* ZrTiSe3Te (Pm), Al_Ti center, 1 in 4: rev-vdW-DF2 substitutional energy 1.6 eV
* HfWN2 (P-6m2), O_N center, 1 in 18: r2SCAN substitutional energy -0.2 eV
* ordered Ge0.8Si0.2 (C2/m), Ga_Ge center (site 4 of 4), 1 in 24: PW91 (remark: doubtful: it includes the strain energy of another functional's geometry) substitutional energy 0.0 eV
* NaLaTi2O6 (I-42m), Li_Na center, 1 in 4: r2SCAN substitutional energy 0.3 eV
* hP12-WB2, P_B center (site 1 of 3), 1 in 32: PBEsol substitutional energy 1.4 eV
* MoCoAl2 (P4/mmm), Rh substituting for Mo, 1 in 8: PBE substitutional energy -1.3 eV
* calcite-type SrCO3 (R-3c), Mg_Sr center, 1 in 8: PBEsol+D3(BJ) (remark: doubtful: it includes the strain energy of another functional's geometry) substitutional energy 1.6 eV
* SnGe (F-43m), In substituting for Sn, 1 in 16: r2SCAN substitutional energy 0.2 eV
* HfSiC2 (P3m1), P_C center (next to 1 Si), 1 in 16: PET-OMat-S (machine-learned potential) substitutional energy 1.4 eV
* HfNbAl6 (C2/m), Fe_Al center (next to 8 Al, 3 Hf and 1 Nb), 1 in 18: PET-OMat-S (machine-learned potential) substitutional energy 0.9 eV
* Mg4AlSb (R-3m), Li substituting for Mg (10-fold site), 1 in 16: PBEsol substitutional energy -0.1 eV
* NbMoN2 (P6_3/mmc), Hf_Nb center, 1 in 8: PET-MAD-S 1.6 (machine-learned potential) substitutional energy -0.9 eV
* zinc-blende BeTe, Sb_Te center, 1 in 16: PBE (remark: doubtful: it includes the strain energy of another functional's geometry) substitutional energy 1.7 eV
* InGa2BP4 (P3m1), Pb_In center, 1 in 4: PBEsol (remark: doubtful: it includes the strain energy of another functional's geometry) substitutional energy 1.4 eV
* Chevrel-phase Mo6InSe8, B_Se center (3-fold site), 1 in 16: SevenNet-l3i5 (machine-learned potential) substitutional energy 2.2 eV
* Ga3AlSb2As2 (P-4m2), Zn_Al center, 1 in 4: PBE+D3 (remark: doubtful: it includes the strain energy of another functional's geometry) substitutional energy 0.4 eV
* Sr2NBr (R-3m), O substituting for N, 1 in 7: PBEsol+D3(BJ) (remark: doubtful: it includes the strain energy of another functional's geometry) substitutional energy -3.0 eV
* Ti3Al (P63/mmc), Ta substituting for Ti, under -2.25% of biaxial strain in the (0001) plane, 1 in 18: PBEsol substitutional energy 0.2 eV
* chalcopyrite-type ZnSnP2, In_Sn center, 1 in 8: PET-OMat-S+D3(BJ) (machine-learned potential) substitutional energy 0.3 eV
* Ta5NbN6 (Cm), Ru_Ta center (site 4 of 4), 1 in 10: PBEsol substitutional energy 4.5 eV
* Si2CGe (Pmm2), In_Si center (next to 2 C), 1 in 16: PET-MAD-S 1.6 (machine-learned potential) substitutional energy 1.2 eV
* ZrNbC2 (R-3m), Mn_Nb center, 1 in 7: SevenNet-0 (machine-learned potential) substitutional energy 2.6 eV
* 4H-Ag (P63/mmc), Cd substituting for Ag (site 2 of 2), 1 in 36: PBE substitutional energy -0.3 eV
* Ge3C (Cm), As substituting for Ge (site 1 of 12), 1 in 36: PBEsol (remark: doubtful: it relaxed to a cell whose proportions differ from the given one's by over 8%) substitutional energy 0.9 eV